WMo2S6 [P3m1] | HSE06 + spin-orbit coupling | undoped carriers of each sign (900 K): 1.7e+16 per cm³
InPt5As [P4/mmm, No. 123] | HSE06 + spin-orbit coupling | undoped carriers of each sign (300 K): 1.2e+21 per cm³ | undoped carriers of each sign (600 K): 1.2e+21 per cm³ | undoped carriers of each sign (900 K): 1.3e+21 per cm³
AuIrSe2 [R-3m] | r2SCAN + spin-orbit coupling (remark: The undoped crystal's own electrons and holes change the coefficient by 10 μV/K or more up to 10¹⁸ per cm³ at 600 K and up to 10¹⁹ at 900 K, and the second set's often at heavier doping and lower temperature too. Those values, of which some even have their sign reversed, hang on the gap, and on giving electrons and holes the same relaxation time. r2SCAN usually makes a gap too narrow. HSE06 gives these bands a gap of 1.40 eV) | undoped carriers of each sign (600 K): 9.7e+16 per cm³ | undoped carriers of each sign (900 K): 2.2e+18 per cm³
Sn2Bi2Se5 [P-3m1, No. 164] | r2SCAN + spin-orbit coupling (remark: The undoped crystal's own electrons and holes change the coefficient by 10 μV/K or more up to 10¹⁹ per cm³ at 300 K, up to 10²⁰ at 600 K and up to 10²⁰ at 900 K, and the second set's often at heavier doping and lower temperature too. Those values hang on the gap, and on giving electrons and holes the same relaxation time. r2SCAN usually makes a gap too narrow. HSE06 gives these bands a gap of 0.14 eV) | undoped carriers of each sign (300 K): 4.5e+18 per cm³ | undoped carriers of each sign (600 K): 2.7e+19 per cm³ | undoped carriers of each sign (900 K): 7.2e+19 per cm³
SnAu2SrS4 [I222, No. 23] | r2SCAN + spin-orbit coupling (remark: The undoped crystal's own electrons and holes change the coefficient by 10 μV/K or more up to 10¹⁸ per cm³ at 900 K, and the second set's often at heavier doping and lower temperature too. Those values hang on the gap, and on giving electrons and holes the same relaxation time. r2SCAN usually makes a gap too narrow. HSE06 gives these bands a gap of 1.50 eV) | undoped carriers of each sign (600 K): 1.5e+15 per cm³ | undoped carriers of each sign (900 K): 8.3e+16 per cm³
Mg2CoH5 [P4/nmm] | HSE06 + spin-orbit coupling | undoped carriers of each sign (900 K): 5e+16 per cm³
Y4C7 [P21/c, No. 14] | r2SCAN + spin-orbit coupling (remark: The undoped crystal's own electrons and holes change the coefficient by 10 μV/K or more up to 10¹⁹ per cm³ at 900 K, and the second set's often at heavier doping and lower temperature too. Those values hang on the gap, and on giving electrons and holes the same relaxation time. r2SCAN usually makes a gap too narrow. HSE06 gives these bands a gap of 1.19 eV) | undoped carriers of each sign (600 K): 4.1e+16 per cm³ | undoped carriers of each sign (900 K): 1.5e+18 per cm³
TlNdSe2 [R-3m] | HSE06 | undoped carriers of each sign (900 K): 2.4e+15 per cm³
NaZnP [P4/nmm] | HSE06 + spin-orbit coupling | undoped carriers of each sign (900 K): 1.6e+15 per cm³
HgAg2GeTe2S2 [Fmm2, No. 42] | r2SCAN + spin-orbit coupling (remark: The undoped crystal's own electrons and holes change the coefficient by 10 μV/K or more up to 10¹⁹ per cm³ at 300 K, up to 10²⁰ at 600 K and up to 10²⁰ at 900 K, and the second set's often at heavier doping and lower temperature too. Those values, of which some even have their sign reversed, hang on the overlap, and on giving electrons and holes the same relaxation time. r2SCAN can close a real gap. HSE06 gives these bands a gap of 0.43 eV) | undoped carriers of each sign (300 K): 2.7e+18 per cm³ | undoped carriers of each sign (600 K): 1.2e+19 per cm³ | undoped carriers of each sign (900 K): 3.3e+19 per cm³
NiTaTe5 [Cmcm, No. 63] | r2SCAN + spin-orbit coupling (remark: The undoped crystal's own electrons and holes change the coefficient by 10 μV/K or more up to 10²¹ per cm³ at 300 K, up to 10²¹ at 600 K and up to 10²¹ at 900 K, and the second set's often at heavier doping and lower temperature too. Those values, of which some even have their sign reversed, hang on the overlap, and on giving electrons and holes the same relaxation time. r2SCAN can close a real gap. HSE06 gives these bands no gap) | undoped carriers of each sign (300 K): 2.9e+21 per cm³ | undoped carriers of each sign (600 K): 2.9e+21 per cm³ | undoped carriers of each sign (900 K): 3e+21 per cm³
Al2Ca3Si2 [Immm, No. 71] | r2SCAN + spin-orbit coupling (remark: The undoped crystal's own electrons and holes change the coefficient by 10 μV/K or more up to 10²¹ per cm³ at 300 K, up to 10²¹ at 600 K and up to 10²¹ at 900 K, and the second set's often at heavier doping and lower temperature too. Those values, of which some even have their sign reversed, hang on the overlap, and on giving electrons and holes the same relaxation time. r2SCAN can close a real gap. HSE06 gives these bands no gap) | undoped carriers of each sign (300 K): 3e+21 per cm³ | undoped carriers of each sign (600 K): 3e+21 per cm³ | undoped carriers of each sign (900 K): 3e+21 per cm³
SnTl2O3 [Pnma, No. 62] | r2SCAN + spin-orbit coupling | undoped carriers of each sign (900 K): 1.9e+16 per cm³
rock-salt LaP [Fm-3m] | HSE06 + spin-orbit coupling | undoped carriers of each sign (300 K): 1.9e+18 per cm³ | undoped carriers of each sign (600 K): 1.2e+19 per cm³ | undoped carriers of each sign (900 K): 3.2e+19 per cm³
Bi4Ba8O17 [P1, No. 1] | HSE06 + spin-orbit coupling | undoped carriers of each sign (900 K): 4.1e+15 per cm³
In2AuCuSe4 [I-42m, No. 121] | HSE06 + spin-orbit coupling | undoped carriers of each sign (300 K): 3.9e+16 per cm³ | undoped carriers of each sign (600 K): 8.9e+17 per cm³ | undoped carriers of each sign (900 K): 3.6e+18 per cm³
SnZnAsP [R3m, No. 160] | HSE06 + spin-orbit coupling | undoped carriers of each sign (300 K): 3.6e+13 per cm³ | undoped carriers of each sign (600 K): 3.6e+16 per cm³ | undoped carriers of each sign (900 K): 6e+17 per cm³
InBiS2 [C2/m, No. 12] | r2SCAN + spin-orbit coupling (remark: The undoped crystal's own electrons and holes change the coefficient by 10 μV/K or more up to 10²⁰ per cm³ at 300 K, up to 10²⁰ at 600 K and up to 10²⁰ at 900 K, and the second set's often at heavier doping and lower temperature too. Those values hang on the overlap, and on giving electrons and holes the same relaxation time. r2SCAN can close a real gap. HSE06 gives these bands no gap) | undoped carriers of each sign (300 K): 1.2e+20 per cm³ | undoped carriers of each sign (600 K): 1.5e+20 per cm³ | undoped carriers of each sign (900 K): 2e+20 per cm³
silver sulfide (Ag2S) [P212121, No. 19] | r2SCAN + spin-orbit coupling (remark: The undoped crystal's own electrons and holes change the coefficient by 10 μV/K or more up to 10²⁰ per cm³ at 300 K, up to 10²⁰ at 600 K and up to 10²⁰ at 900 K, and the second set's often at heavier doping and lower temperature too. Those values, of which some even have their sign reversed, hang on the overlap, and on giving electrons and holes the same relaxation time. r2SCAN can close a real gap. HSE06 gives these bands a gap of 0.11 eV) | undoped carriers of each sign (300 K): 1.4e+19 per cm³ | undoped carriers of each sign (600 K): 3.5e+19 per cm³ | undoped carriers of each sign (900 K): 6.3e+19 per cm³
K2NiF4-type ZrBa2S4 | HSE06 + spin-orbit coupling | undoped carriers of each sign (900 K): 3.8e+16 per cm³
ZnSrSb2 [Pnma, No. 62] | r2SCAN + spin-orbit coupling (remark: The undoped crystal's own electrons and holes change the coefficient by 10 μV/K or more up to 10²⁰ per cm³ at 300 K, up to 10²⁰ at 600 K and up to 10²¹ at 900 K, and the second set's often at heavier doping and lower temperature too. Those values, of which some even have their sign reversed, hang on the overlap, and on giving electrons and holes the same relaxation time. r2SCAN can close a real gap. HSE06 gives these bands no gap) | undoped carriers of each sign (300 K): 3.8e+19 per cm³ | undoped carriers of each sign (600 K): 7.8e+19 per cm³ | undoped carriers of each sign (900 K): 1.4e+20 per cm³
Bi4GeTe6S [P-3m1, No. 164] | r2SCAN + spin-orbit coupling (remark: The undoped crystal's own electrons and holes change the coefficient by 10 μV/K or more up to 10¹⁹ per cm³ at 300 K, up to 10²⁰ at 600 K and up to 10²⁰ at 900 K, and the second set's often at heavier doping and lower temperature too. Those values, of which some even have their sign reversed, hang on the gap, and on giving electrons and holes the same relaxation time. r2SCAN usually makes a gap too narrow. HSE06 gives these bands a gap of 0.07 eV) | undoped carriers of each sign (300 K): 2.8e+18 per cm³ | undoped carriers of each sign (600 K): 1.4e+19 per cm³ | undoped carriers of each sign (900 K): 3.8e+19 per cm³
PdY6Br10 [P-1, No. 2] | HSE06 + spin-orbit coupling | undoped carriers of each sign (600 K): 1.1e+17 per cm³ | undoped carriers of each sign (900 K): 2.7e+18 per cm³
ZrInCuS3 [Cmcm, No. 63] | HSE06 + spin-orbit coupling | undoped carriers of each sign (600 K): 1.8e+15 per cm³ | undoped carriers of each sign (900 K): 1.4e+17 per cm³